Relaxed structures from a DFT study of an adatom of In on free-standing monolayer PdSe2 (pentagonal)

They can include metastable forms and reference structures, such as a clean host or a free molecule. Learned potentials proposed many of the starting structures, and made any amorphous part.

A slab (InPd24Se48, charge +2, net moment 1 μB), relaxed in r2SCAN+rVV10:
73
Lattice="16.9274 11.692 0 -16.9274 11.692 0 0 0 18" pbc="T T F"
Se 4.415 18.931 7.349
Se 2.801 4.344 7.448
Se -6.86 7.249 7.375
Se 10.066 7.244 7.416
Se -14.129 10.17 7.377
Se -8.473 10.168 7.35
Se 8.442 10.157 7.416
Se -12.504 13.09 7.384
Se -6.854 13.092 7.382
Se 4.411 13.074 7.416
Se 10.057 13.083 7.399
Se -8.478 16.017 7.389
Se -2.834 16.008 7.434
Se 2.793 15.999 7.386
Se 8.432 16.006 7.362
Se -1.224 18.93 7.429
Se -1.21 1.4 7.461
Se -2.81 4.342 7.539
Se 4.405 7.245 7.459
Se -2.82 10.15 7.497
Se 2.79 10.155 7.478
Se 14.08 10.156 7.464
Se -1.217 13.075 7.467
Se -1.218 7.232 7.574
Pd -9.087 6.551 8.11
Pd -11.906 9.469 8.111
Pd -9.079 12.394 8.119
Pd 5.016 15.315 8.137
Pd 2.205 18.235 8.137
Pd 5.027 3.625 8.162
Pd 7.847 6.549 8.171
Pd -6.271 9.476 8.157
Pd 5.022 9.471 8.207
Pd 10.661 9.47 8.185
Pd -14.701 12.396 8.188
Pd -3.443 12.389 8.21
Pd 2.202 12.394 8.215
Pd 7.843 12.392 8.164
Pd 13.489 12.394 8.23
Pd -6.264 15.319 8.159
Pd -0.616 15.315 8.195
Pd 10.626 15.325 8.168
Pd -3.442 18.237 8.193
Pd -0.622 21.148 8.203
Pd -0.599 3.621 8.33
Pd -3.456 6.553 8.281
Pd 2.208 6.555 8.271
Pd -0.61 9.47 8.298
Se 5.64 5.845 8.944
Se -5.716 5.872 8.943
Se -9.688 8.781 8.863
Se 7.247 8.776 8.946
Se -11.29 11.692 8.883
Se -5.681 11.708 8.925
Se 5.631 11.707 8.94
Se 11.249 11.704 8.948
Se -9.68 14.617 8.897
Se -4.054 14.624 8.939
Se 1.612 14.636 8.944
Se 7.234 14.632 8.901
Se -5.667 17.544 8.939
Se -0.003 17.547 8.938
Se 5.623 17.552 8.868
Se 1.617 20.461 8.911
Se 0.018 23.368 8.947
Se -4.114 2.932 8.96
Se 1.676 2.932 8.999
Se -4.078 8.789 8.996
Se 1.623 8.792 9.045
Se -0.011 11.715 9.008
Se -4.061 20.458 8.97
Se 0.009 5.864 9.101
In -1.588 2.261 10.651

A slab (InPd24Se48, charge +1), relaxed in r2SCAN+rVV10:
73
Lattice="16.9274 11.692 0 -16.9274 11.692 0 0 0 18" pbc="T T F"
Se -6.883 7.258 7.428
Se -14.11 10.17 7.424
Se -8.479 10.17 7.44
Se -12.486 13.084 7.441
Se -6.864 13.087 7.444
Se 4.414 13.084 7.446
Se 10.043 13.088 7.43
Se -8.475 16.015 7.442
Se 2.804 16.002 7.429
Se 8.415 16.012 7.428
Se 4.428 18.927 7.418
Se -1.208 1.394 7.45
Se -2.812 4.344 7.519
Se 2.816 4.346 7.47
Se 4.409 7.244 7.482
Se 10.064 7.245 7.469
Se 14.073 10.147 7.484
Se -2.821 10.157 7.497
Se 2.801 10.16 7.477
Se 8.442 10.154 7.458
Se -1.225 13.081 7.47
Se -2.838 16.006 7.459
Se -1.225 18.92 7.453
Se -1.223 7.236 7.558
Pd 5.031 3.626 8.21
Pd 7.847 6.55 8.218
Pd -9.095 6.551 8.197
Pd -11.902 9.467 8.187
Pd -6.269 9.478 8.213
Pd 5.023 9.473 8.228
Pd 10.659 9.473 8.234
Pd -14.695 12.397 8.217
Pd -9.08 12.397 8.206
Pd -3.441 12.391 8.231
Pd 2.203 12.395 8.223
Pd 7.838 12.39 8.206
Pd 13.491 12.393 8.233
Pd -6.262 15.316 8.208
Pd -0.619 15.315 8.216
Pd 5.017 15.316 8.203
Pd 10.62 15.33 8.193
Pd -3.44 18.235 8.228
Pd 2.21 18.235 8.18
Pd -0.625 21.144 8.214
Pd -0.598 3.621 8.311
Pd -3.457 6.554 8.274
Pd 2.208 6.559 8.282
Pd -0.609 9.472 8.283
Se 1.608 20.461 8.939
Se 0.018 23.366 8.945
Se -4.112 2.939 8.95
Se 1.669 2.938 9.01
Se -5.708 5.875 8.969
Se 5.639 5.851 8.983
Se -9.692 8.78 8.958
Se -4.064 8.787 9.008
Se 1.619 8.799 9.041
Se 7.239 8.777 8.988
Se -11.292 11.693 8.967
Se -5.666 11.707 8.979
Se -0.01 11.714 9.005
Se 5.625 11.706 8.975
Se 11.255 11.713 8.972
Se -9.68 14.628 8.966
Se -4.05 14.622 8.979
Se 1.601 14.63 8.97
Se 7.23 14.622 8.966
Se -5.657 17.54 8.984
Se 0.001 17.543 8.967
Se 5.617 17.549 8.96
Se -4.06 20.456 9.007
Se 0.002 5.866 9.087
In -1.598 2.223 10.582

A slab (InPd24Se48, net moment 1 μB), relaxed in r2SCAN+rVV10:
73
Lattice="16.9274 11.692 0 -16.9274 11.692 0 0 0 18" pbc="T T F"
Se -6.88 7.27 7.401
Se 8.409 16.001 7.403
Se -8.488 10.187 7.454
Se -6.865 13.114 7.521
Se 4.406 13.066 7.532
Se 10.072 13.055 7.528
Se 2.789 15.989 7.524
Se 4.39 18.94 7.517
Se -1.235 1.416 7.592
Se -2.815 4.345 7.561
Se -1.206 7.239 7.64
Se 4.394 7.227 7.632
Se 10.076 7.253 7.643
Se 2.798 10.14 7.598
Se 8.464 10.143 7.596
Se -2.815 10.171 7.565
Se -12.559 13.081 7.601
Se -1.22 13.094 7.589
Se -8.476 16.028 7.58
Se -2.819 16.042 7.645
Se 2.771 4.309 7.68
Se -14.163 10.149 7.697
Se -1.202 18.962 7.752
Se 14.199 10.196 7.856
Pd -9.088 6.548 8.171
Pd -6.277 9.485 8.216
Pd 10.616 15.332 8.192
Pd -3.456 6.561 8.3
Pd -11.904 9.462 8.301
Pd -9.083 12.399 8.265
Pd -3.443 12.396 8.318
Pd 2.202 12.38 8.332
Pd 7.847 12.388 8.286
Pd -6.263 15.325 8.339
Pd 5.018 15.306 8.25
Pd -0.638 3.637 8.422
Pd 5.008 3.613 8.365
Pd 2.189 6.547 8.433
Pd 7.846 6.552 8.369
Pd -0.618 9.476 8.378
Pd 5.02 9.463 8.354
Pd 10.676 9.482 8.407
Pd -0.609 15.31 8.38
Pd 2.219 18.207 8.357
Pd -14.709 12.373 8.522
Pd 13.497 12.436 8.465
Pd -3.43 18.251 8.455
Pd -0.554 21.12 8.667
Se -5.714 5.877 8.943
Se -4.138 3.009 9.034
Se -9.667 8.768 8.972
Se -4.085 8.788 9.039
Se -5.675 11.697 9.028
Se 7.245 14.638 8.984
Se 5.647 17.539 8.984
Se 5.635 5.839 9.125
Se 7.235 8.78 9.126
Se -11.279 11.687 9.06
Se -0.013 11.71 9.116
Se 5.634 11.708 9.064
Se -9.689 14.609 9.071
Se -4.056 14.613 9.105
Se 1.623 14.611 9.087
Se 1.587 2.927 9.228
Se -0.03 5.872 9.212
Se 1.596 8.791 9.16
Se 11.244 11.734 9.153
Se -5.661 17.537 9.158
Se 0.026 17.507 9.19
Se -4.067 20.469 9.24
Se 1.689 20.388 9.264
Se 0.206 23.224 9.614
In -1.595 1.883 10.599

A slab (InPd24Se48, net moment 1 μB), relaxed in r2SCAN+rVV10:
73
Lattice="16.9274 11.692 0 -16.9274 11.692 0 0 0 18" pbc="T T F"
Se -1.303 1.446 7.285
Se -2.878 4.341 7.335
Se 2.796 4.306 7.433
Se -6.873 7.24 7.409
Se 4.415 7.233 7.426
Se -1.237 7.257 7.352
Se -14.139 10.131 7.42
Se -8.482 10.166 7.391
Se -2.848 10.176 7.38
Se 2.814 10.155 7.408
Se -12.532 13.094 7.406
Se -6.866 13.098 7.401
Se -1.227 13.092 7.4
Se 4.429 13.072 7.427
Se -8.474 16.022 7.418
Se -2.831 16.025 7.434
Se 2.811 15.981 7.406
Se 8.443 16.005 7.432
Se 4.435 18.907 7.417
Se 10.064 7.254 7.454
Se 8.463 10.166 7.462
Se 14.163 10.187 7.546
Se 10.067 13.077 7.465
Se -1.216 18.958 7.496
Pd -0.669 3.645 8.066
Pd -3.449 6.564 8.131
Pd -0.632 9.476 8.131
Pd 5.013 3.62 8.189
Pd -9.083 6.545 8.184
Pd 2.187 6.543 8.162
Pd 7.844 6.549 8.198
Pd -11.907 9.457 8.167
Pd -6.268 9.476 8.155
Pd 5.023 9.461 8.191
Pd 10.678 9.478 8.228
Pd -14.746 12.375 8.207
Pd -9.08 12.398 8.152
Pd -3.443 12.401 8.156
Pd 2.204 12.381 8.168
Pd 7.846 12.39 8.216
Pd 13.491 12.422 8.204
Pd -6.261 15.322 8.179
Pd -0.618 15.31 8.182
Pd 5.025 15.303 8.189
Pd 10.662 15.322 8.186
Pd -3.432 18.245 8.222
Pd 2.227 18.197 8.193
Pd -0.587 21.146 8.363
Se 1.507 2.923 8.904
Se -4.033 2.969 8.912
Se 5.624 5.847 8.948
Se -5.647 5.861 8.924
Se -0.046 5.858 8.877
Se -9.687 8.783 8.925
Se -4.049 8.791 8.91
Se 1.574 8.77 8.907
Se -11.293 11.698 8.903
Se -5.657 11.702 8.915
Se -0.019 11.694 8.913
Se -9.685 14.623 8.926
Se -4.046 14.623 8.937
Se 1.598 14.604 8.933
Se 7.235 8.773 8.967
Se 5.626 11.689 8.96
Se 11.286 11.708 8.999
Se 7.238 14.621 8.962
Se -5.654 17.545 8.96
Se 0.006 17.52 8.965
Se 5.636 17.532 8.953
Se 1.638 20.412 8.976
Se -4.042 20.472 9.001
Se 0.048 23.339 9.232
In -14.36 11.099 10.715

A slab (InPd24Se48, net moment 1 μB), relaxed in r2SCAN+rVV10:
73
Lattice="16.9274 11.692 0 -16.9274 11.692 0 0 0 18" pbc="T T F"
Se -1.297 1.432 7.471
Se -2.821 4.372 7.587
Se -6.907 7.283 7.58
Se 8.39 16.002 7.618
Se -1.198 7.256 7.74
Se -8.514 10.196 7.708
Se -2.815 10.2 7.729
Se 10.067 13.048 7.73
Se 2.805 10.135 7.803
Se 8.478 10.131 7.836
Se -6.883 13.126 7.778
Se -1.211 13.123 7.837
Se 4.407 13.07 7.783
Se 2.785 15.991 7.846
Se 2.757 4.272 7.92
Se 4.391 7.212 7.853
Se 10.089 7.257 7.924
Se -8.478 16.025 7.851
Se 4.375 18.936 7.883
Se -12.632 13.041 7.954
Se -2.79 16.082 7.977
Se -14.198 10.115 8.21
Se -1.143 19.015 8.247
Se 14.331 10.19 8.272
Pd 10.621 15.34 8.342
Pd -9.087 6.545 8.417
Pd -3.449 6.572 8.388
Pd -6.282 9.49 8.407
Pd -0.66 3.631 8.471
Pd -0.623 9.478 8.535
Pd -9.098 12.403 8.54
Pd -3.439 12.41 8.535
Pd 7.852 12.378 8.511
Pd 5.024 15.299 8.532
Pd 4.984 3.593 8.642
Pd 2.172 6.528 8.618
Pd 7.848 6.55 8.625
Pd 5.021 9.452 8.574
Pd 2.205 12.365 8.572
Pd 13.482 12.443 8.561
Pd -6.262 15.33 8.608
Pd -11.905 9.45 8.673
Pd 10.696 9.495 8.663
Pd -0.597 15.309 8.707
Pd 2.23 18.175 8.768
Pd -3.403 18.277 8.82
Pd -14.732 12.351 9.015
Se -4.098 3.035 9.099
Se -5.689 5.881 9.071
Se -9.641 8.76 9.249
Se -4.076 8.785 9.179
Se -5.667 11.689 9.242
Se 7.264 14.626 9.217
Se -0.073 5.857 9.322
Se 1.578 8.772 9.334
Se -0.018 11.691 9.331
Se 5.641 11.693 9.293
Se -9.702 14.612 9.344
Se 5.676 17.519 9.292
Pd -0.475 21.127 9.289
Se 5.626 5.831 9.355
Se 7.232 8.779 9.364
Se -11.277 11.688 9.387
Se 11.261 11.762 9.368
Se -4.057 14.609 9.371
Se 1.635 14.575 9.385
Se -5.654 17.54 9.441
Se 1.517 2.953 9.496
Se 0.048 17.464 9.614
Se -4.07 20.5 9.571
Se 1.76 20.308 9.804
In -1.345 1.46 10.171
Se -16.428 11.357 10.529

A slab (InPd24Se48, charge +1), relaxed in HSE06:
73
Lattice="17.0428 11.6918 0 -17.0428 11.6918 0 0 0 17" pbc="T T F"
Se -1.228 1.391 6.92
Se 2.85 4.343 6.925
Se 4.433 7.245 6.948
Se 10.121 7.238 6.941
Se -6.937 7.253 6.91
Se 14.179 10.136 6.947
Se -14.205 10.164 6.929
Se -8.527 10.168 6.923
Se 8.505 10.152 6.926
Se -12.589 13.074 6.927
Se -6.921 13.084 6.934
Se 4.43 13.083 6.938
Se 10.102 13.09 6.908
Se -8.523 16.01 6.926
Se 2.829 16.002 6.939
Se 8.493 16.006 6.917
Se 4.439 18.924 6.919
Se -2.826 4.337 6.979
Se -1.249 7.241 7.007
Se -2.834 10.159 6.978
Se 2.831 10.162 6.957
Se -1.245 13.08 6.967
Se -2.848 16.002 6.954
Se -1.239 18.917 6.95
Pd -0.605 3.626 7.727
Pd 5.064 3.625 7.659
Pd 7.899 6.549 7.672
Pd -9.154 6.551 7.655
Pd -3.48 6.554 7.718
Pd 2.223 6.559 7.708
Pd -11.987 9.467 7.662
Pd -6.311 9.476 7.672
Pd -0.616 9.473 7.733
Pd 5.057 9.474 7.685
Pd 10.729 9.471 7.673
Pd -14.803 12.398 7.681
Pd -9.144 12.397 7.669
Pd -3.468 12.392 7.702
Pd 2.215 12.394 7.695
Pd 7.892 12.389 7.662
Pd 13.58 12.387 7.66
Pd -6.307 15.316 7.676
Pd -0.625 15.314 7.697
Pd 5.051 15.317 7.673
Pd 10.703 15.327 7.662
Pd -3.465 18.235 7.692
Pd 2.22 18.236 7.671
Pd -0.634 21.146 7.685
Se -4.127 2.929 8.377
Se 1.656 2.951 8.419
Se -5.729 5.876 8.407
Se 5.682 5.853 8.409
Se -9.766 8.781 8.396
Se -4.099 8.786 8.44
Se 7.279 8.78 8.418
Se -17.027 11.687 8.386
Se -11.36 11.696 8.412
Se -5.698 11.707 8.425
Se 5.676 11.707 8.415
Se 11.347 11.712 8.388
Se -9.761 14.63 8.403
Se -4.091 14.625 8.431
Se 1.6 14.629 8.431
Se 7.271 14.623 8.406
Se -5.689 17.546 8.422
Se 0.005 17.545 8.43
Se 5.672 17.552 8.406
Se -4.103 20.463 8.432
Se 1.599 20.468 8.406
Se 0.007 5.867 8.478
Se 1.617 8.794 8.462
Se -0.003 11.711 8.452
In -1.594 2.229 10.092

A slab (InPd24Se48, net moment 1 μB), relaxed in HSE06:
73
Lattice="17.0428 11.6918 0 -17.0428 11.6918 0 0 0 17" pbc="T T F"
Se -6.943 7.265 6.911
Se 8.479 16.003 6.92
Se -1.273 1.418 7.048
Se -2.839 4.343 7
Se -1.237 7.245 7.048
Se 2.831 10.149 7.028
Se 8.523 10.148 7.047
Se -8.538 10.179 6.956
Se -2.838 10.174 7.006
Se -6.927 13.107 6.993
Se -1.244 13.095 7.031
Se 4.429 13.074 7.003
Se 10.118 13.065 7.006
Se -8.527 16.022 7.036
Se 2.824 15.993 7.004
Se 4.419 18.936 7.022
Se 2.81 4.307 7.101
Se 4.424 7.229 7.058
Se 10.128 7.25 7.081
Se -12.64 13.075 7.056
Se -2.834 16.038 7.089
Se -14.237 10.141 7.167
Se -1.224 18.957 7.189
Se 14.291 10.19 7.28
Pd -9.152 6.55 7.669
Pd -3.479 6.565 7.727
Pd -6.318 9.486 7.684
Pd -9.146 12.401 7.727
Pd -3.468 12.401 7.749
Pd 7.893 12.39 7.739
Pd 5.051 15.31 7.722
Pd 10.694 15.334 7.669
Pd -0.649 3.647 7.807
Pd 5.044 3.616 7.79
Pd 2.207 6.551 7.817
Pd 7.897 6.553 7.792
Pd -11.982 9.464 7.776
Pd -0.628 9.48 7.772
Pd 5.053 9.466 7.774
Pd 10.74 9.482 7.826
Pd 2.214 12.384 7.756
Pd -6.308 15.326 7.772
Pd -0.618 15.313 7.804
Pd 2.23 18.211 7.812
Pd -14.802 12.373 7.944
Pd 13.571 12.43 7.87
Pd -3.457 18.253 7.87
Pd -0.566 21.121 8.079
Se -4.153 3.001 8.448
Se -5.727 5.88 8.394
Se -9.743 8.776 8.441
Se 7.279 14.635 8.44
Se 5.677 5.848 8.522
Se -4.109 8.796 8.456
Se 1.591 8.793 8.524
Se 7.271 8.783 8.527
Se -11.351 11.7 8.497
Se -5.698 11.705 8.457
Se -0.008 11.71 8.504
Se 5.674 11.706 8.485
Se -9.767 14.62 8.492
Se -4.093 14.622 8.514
Se 1.613 14.613 8.501
Se 5.69 17.541 8.452
Se 1.577 2.935 8.593
Se -0.018 5.882 8.56
Se 11.326 11.73 8.56
Se -5.692 17.545 8.554
Se 0.023 17.514 8.594
Se -4.106 20.475 8.629
Se 1.673 20.399 8.683
Se 0.213 23.23 8.998
In -1.584 1.86 10.089

A slab (InPd24Se48, net moment 1 μB), relaxed in HSE06:
73
Lattice="17.0428 11.6918 0 -17.0428 11.6918 0 0 0 17" pbc="T T F"
Se -1.344 1.451 6.994
Se -2.846 4.376 7.124
Se -6.962 7.28 7.177
Se 8.462 16.009 7.2
Se 4.415 7.211 7.334
Se -1.23 7.257 7.251
Se 2.836 10.141 7.292
Se 8.54 10.141 7.326
Se -8.558 10.184 7.291
Se -2.838 10.195 7.257
Se -6.941 13.114 7.31
Se -1.235 13.116 7.326
Se 4.433 13.076 7.301
Se 10.119 13.063 7.264
Se -8.53 16.015 7.346
Se 2.79 4.264 7.423
Se 10.142 7.258 7.39
Se 2.828 15.997 7.367
Se -2.806 16.077 7.445
Se -12.708 13.034 7.487
Se 4.418 18.936 7.459
Se -1.163 19.019 7.711
Se -14.259 10.112 7.752
Se 14.416 10.193 7.757
Pd -3.474 6.578 7.917
Pd 10.697 15.345 7.89
Pd -0.673 3.646 7.952
Pd -9.146 6.548 7.991
Pd -6.319 9.493 7.962
Pd -0.629 9.482 8.013
Pd 5.054 9.454 8.041
Pd -3.462 12.415 8.028
Pd 2.219 12.371 8.046
Pd 7.9 12.381 8.012
Pd 13.554 12.445 8.041
Pd 5.023 3.596 8.131
Pd 2.192 6.53 8.081
Pd 7.901 6.551 8.082
Pd 10.76 9.495 8.124
Pd -9.156 12.406 8.07
Pd -6.305 15.332 8.081
Pd 5.061 15.3 8.056
Pd -11.974 9.453 8.23
Pd -0.607 15.311 8.16
Pd 2.247 18.179 8.267
Pd -3.429 18.28 8.261
Pd -14.816 12.347 8.528
Se -4.125 3.029 8.599
Se -5.707 5.881 8.613
Se -4.1 8.796 8.694
Se -5.687 11.706 8.744
Se 7.298 14.621 8.732
Se 5.675 5.843 8.801
Se -0.054 5.867 8.773
Se -9.712 8.768 8.803
Se 1.582 8.778 8.771
Se 7.273 8.782 8.802
Se -0.008 11.698 8.778
Se 5.683 11.69 8.759
Se 11.337 11.756 8.834
Se -9.772 14.63 8.82
Se -4.09 14.628 8.818
Se 1.623 14.583 8.837
Se 5.723 17.514 8.827
Pd -0.485 21.122 8.759
Se -11.342 11.704 8.903
Se -5.682 17.553 8.864
Se 1.514 2.96 8.953
Se 0.043 17.473 9.042
Se -4.109 20.499 9.003
Se 1.742 20.313 9.28
In -1.336 1.408 9.672
Se -16.521 11.333 10.007

A slab (InPd24Se48, charge -1), relaxed in r2SCAN+rVV10:
73
Lattice="16.9274 11.692 0 -16.9274 11.692 0 0 0 18" pbc="T T F"
Se -6.892 7.276 7.446
Se -8.508 10.194 7.537
Se 8.395 15.995 7.469
Se -1.299 1.428 7.606
Se -2.815 4.34 7.574
Se -2.808 10.189 7.608
Se -6.877 13.133 7.612
Se -1.186 7.238 7.682
Se 2.799 10.129 7.712
Se 8.484 10.14 7.75
Se 10.085 13.034 7.666
Se -1.206 13.12 7.701
Se 4.403 13.065 7.662
Se -8.477 16.037 7.718
Se 2.781 15.994 7.695
Se 4.359 18.952 7.717
Se 4.383 7.209 7.774
Se 10.088 7.264 7.806
Se -12.63 13.066 7.795
Se -2.786 16.087 7.824
Se 2.734 4.266 7.884
Se -14.204 10.116 8.036
Se -1.162 19.021 8.094
Se 14.338 10.248 8.201
Pd 10.618 15.334 8.246
Pd -9.086 6.545 8.252
Pd -3.445 6.566 8.311
Pd -6.282 9.492 8.257
Pd -0.624 9.477 8.44
Pd -9.09 12.402 8.369
Pd -3.436 12.407 8.387
Pd 7.85 12.385 8.411
Pd 5.019 15.303 8.38
Pd -0.672 3.63 8.495
Pd 4.987 3.598 8.53
Pd 7.848 6.553 8.513
Pd -11.903 9.459 8.498
Pd 5.017 9.453 8.48
Pd 2.202 12.368 8.455
Pd -6.259 15.333 8.459
Pd 2.173 6.53 8.567
Pd 10.696 9.494 8.577
Pd 13.479 12.46 8.625
Pd -0.596 15.313 8.561
Pd 2.226 18.189 8.614
Pd -3.409 18.275 8.675
Pd -14.723 12.349 8.856
Se -5.693 5.878 8.961
Se -4.129 3.051 9.097
Se -9.642 8.763 9.077
Se -4.086 8.792 9.06
Se -5.668 11.693 9.08
Se 7.259 14.643 9.079
Se 5.671 17.529 9.115
Pd -0.468 21.121 9.141
Se -11.274 11.694 9.21
Se -0.022 11.7 9.212
Se 5.637 11.7 9.183
Se -9.694 14.601 9.193
Se -4.054 14.609 9.213
Se 1.635 14.587 9.244
Se 5.634 5.828 9.263
Se -0.065 5.864 9.292
Se 1.571 8.78 9.256
Se 7.23 8.779 9.263
Se 11.24 11.748 9.337
Se -5.657 17.536 9.31
Se 1.505 2.915 9.444
Se -4.056 20.494 9.448
Se 0.041 17.476 9.455
Se 1.762 20.33 9.654
Se -16.44 11.373 10.333
In -1.486 1.597 10.554

A slab (InPd24Se48, charge -1), relaxed in r2SCAN+rVV10:
73
Lattice="16.9274 11.692 0 -16.9274 11.692 0 0 0 18" pbc="T T F"
Se -1.441 1.5 7.019
Se -2.905 4.341 7.232
Se -1.229 7.259 7.296
Se -2.844 10.191 7.343
Se -6.9 7.237 7.426
Se -8.511 10.157 7.416
Se -6.883 13.112 7.387
Se -1.203 13.108 7.437
Se -8.483 16.032 7.445
Se 2.761 4.268 7.524
Se 4.401 7.225 7.511
Se 10.06 7.275 7.501
Se 2.817 10.151 7.506
Se -12.588 13.069 7.494
Se 8.415 15.996 7.514
Se -2.791 16.053 7.482
Se 8.464 10.173 7.567
Se 4.429 13.073 7.581
Se 10.061 13.061 7.561
Se 2.815 15.982 7.585
Se 4.412 18.901 7.621
Se -14.169 10.085 7.684
Se 14.306 10.252 7.664
Se -1.161 18.997 7.673
Pd -0.713 3.623 7.971
Pd -3.448 6.566 8.06
Pd -6.277 9.482 8.134
Pd -0.645 9.471 8.124
Pd -3.436 12.411 8.132
Pd 2.163 6.521 8.213
Pd -9.09 12.397 8.163
Pd 13.493 12.452 8.216
Pd -6.26 15.332 8.176
Pd 10.655 15.322 8.207
Pd 4.987 3.6 8.258
Pd -9.083 6.543 8.273
Pd 7.843 6.547 8.252
Pd -11.904 9.449 8.33
Pd 5.019 9.448 8.295
Pd 10.699 9.492 8.285
Pd 2.197 12.369 8.283
Pd 7.845 12.386 8.338
Pd -0.61 15.308 8.285
Pd -3.406 18.266 8.274
Pd -14.776 12.345 8.376
Pd 5.03 15.297 8.353
Pd 2.224 18.181 8.423
Pd -0.537 21.149 8.644
Se -0.091 5.827 8.835
Se 1.389 2.884 8.942
Se -4.012 3.009 8.875
Se -5.62 5.859 8.902
Se 1.532 8.742 8.949
Se -4.051 8.798 8.859
Se -5.653 11.706 8.874
Se -9.691 14.616 8.944
Se -4.049 14.625 8.928
Se 5.623 5.825 9.005
Se -9.655 8.79 9.011
Se -11.288 11.712 8.979
Se -0.045 11.675 8.957
Se -5.638 17.549 8.97
Se -4.007 20.503 9.021
Se 7.237 8.757 9.053
Se 5.63 11.668 9.09
Se 11.324 11.71 9.083
Se 1.586 14.579 9.074
Se 7.257 14.619 9.086
Se -0.012 17.497 9.143
Se 5.663 17.524 9.114
Se 1.661 20.374 9.287
Se -16.787 11.597 9.651
In -14.365 11.152 10.981

A slab (InPd24Se48, charge -1, net moment 2 μB), relaxed in r2SCAN+rVV10:
73
Lattice="16.9274 11.692 0 -16.9274 11.692 0 0 0 18" pbc="T T F"
Se -1.254 1.407 7.432
Se -2.866 4.316 7.385
Se 2.783 4.3 7.429
Se -1.238 7.242 7.352
Se 4.415 7.249 7.396
Se 10.087 7.265 7.444
Se -2.847 10.173 7.387
Se 2.815 10.18 7.434
Se -12.535 13.085 7.419
Se -6.852 13.089 7.367
Se -8.46 16.033 7.365
Se -6.91 7.231 7.504
Se -8.514 10.135 7.483
Se 8.474 10.188 7.479
Se -1.214 13.092 7.451
Se 10.065 13.089 7.539
Se -2.794 16.04 7.532
Se -14.126 10.121 7.588
Se 4.409 13.12 7.571
Se 8.419 16.018 7.573
Se 14.248 10.178 7.677
Se 2.789 16.027 7.709
Se -1.16 18.928 7.778
Se 4.304 18.953 7.821
Pd -0.655 3.641 8.135
Pd 2.196 6.547 8.147
Pd -0.634 9.462 8.137
Pd -9.064 12.406 8.148
Pd 5.014 3.627 8.155
Pd -3.445 6.552 8.15
Pd 7.856 6.557 8.153
Pd -6.275 9.47 8.197
Pd 5.024 9.467 8.193
Pd 10.688 9.482 8.248
Pd -3.441 12.393 8.169
Pd -6.26 15.319 8.154
Pd -9.103 6.555 8.35
Pd -14.719 12.384 8.282
Pd 2.194 12.375 8.275
Pd 7.848 12.394 8.287
Pd 13.512 12.409 8.295
Pd -0.627 15.279 8.348
Pd 10.659 15.325 8.267
Pd -3.43 18.241 8.334
Pd -11.919 9.497 8.427
Pd 5.017 15.318 8.407
Pd 2.155 18.168 8.669
Pd -0.564 21.117 8.667
Se -0.028 5.865 8.885
Se 5.636 5.857 8.9
Se -4.045 8.785 8.917
Se 1.576 8.763 8.904
Se 7.24 8.766 8.947
Se -5.662 11.708 8.909
Se -9.679 14.641 8.873
Se 1.532 2.938 8.957
Se -4.029 2.963 8.97
Se -5.63 5.86 8.987
Se -0.04 11.664 8.959
Se 5.632 11.671 9.023
Se 11.296 11.697 9.048
Se -11.263 11.775 8.966
Se -4.067 14.608 8.958
Se -5.678 17.536 8.969
Se -9.671 8.803 9.108
Se 1.573 14.553 9.138
Se 7.25 14.606 9.1
Se -4.047 20.476 9.069
Se 5.65 17.535 9.203
Se -0.081 17.435 9.303
Se -16.799 11.653 9.395
Se 1.452 20.253 9.698
In -14.089 10.881 10.648

A slab (InPd24Se48, charge -2, net moment 1 μB), relaxed in r2SCAN+rVV10:
73
Lattice="16.9274 11.692 0 -16.9274 11.692 0 0 0 18" pbc="T T F"
Se -1.376 1.415 7.316
Se -12.557 13.073 7.337
Se 2.756 4.284 7.387
Se -1.266 7.235 7.38
Se 4.415 7.272 7.404
Se -8.42 16.055 7.388
Se -2.912 4.311 7.454
Se -14.073 10.066 7.542
Se -2.865 10.178 7.484
Se 2.821 10.199 7.531
Se -6.844 13.086 7.456
Se 10.131 7.308 7.577
Se -1.203 13.097 7.591
Se -8.545 10.103 7.681
Se 8.528 10.222 7.69
Se -6.954 7.225 7.752
Se 10.083 13.089 7.832
Se 4.406 13.156 7.82
Se -2.744 16.068 7.753
Se 8.397 16.03 7.88
Pd -0.678 3.608 8.098
Pd 4.994 3.621 8.086
Pd 2.194 6.53 8.131
Se 14.499 10.23 8.051
Se 2.759 16.065 8.118
Pd -3.451 6.552 8.249
Pd 7.876 6.566 8.199
Pd -0.646 9.443 8.193
Pd -9.075 12.412 8.202
Pd -6.248 15.325 8.237
Pd 5.027 9.466 8.279
Pd -14.704 12.355 8.265
Pd -3.439 12.398 8.282
Se -1.073 18.93 8.289
Se 4.162 18.966 8.32
Pd -6.288 9.472 8.367
Pd 10.75 9.503 8.446
Pd 2.191 12.357 8.457
Pd 7.855 12.395 8.542
Pd 13.542 12.424 8.496
Pd 10.66 15.334 8.512
Pd -0.629 15.233 8.619
Pd -3.387 18.253 8.587
Pd -9.136 6.571 8.654
Pd -11.939 9.52 8.664
Pd 5 15.324 8.739
Se -9.708 14.657 8.839
Se 1.501 2.887 8.9
Se -0.022 5.822 8.86
Se 5.632 5.839 8.866
Se 1.565 8.726 8.935
Se 7.233 8.741 9.047
Se -4.038 8.793 9.034
Se -5.664 11.72 9.018
Se -11.308 11.845 8.982
Se -3.993 2.985 9.114
Se -0.055 11.619 9.07
Se -4.078 14.604 9.09
Se -5.669 17.537 9.081
Se -5.596 5.87 9.185
Se 5.626 11.638 9.205
Se 11.355 11.691 9.319
Pd 2.082 18.096 9.293
Se -3.979 20.504 9.279
Pd -0.444 21.084 9.275
Se -9.691 8.844 9.384
Se 1.553 14.478 9.428
Se 7.242 14.592 9.391
Se 5.646 17.535 9.564
Se -16.51 11.627 9.845
Se -0.158 17.297 9.783
In -14.174 10.351 10.319
Se 1.224 19.926 10.684
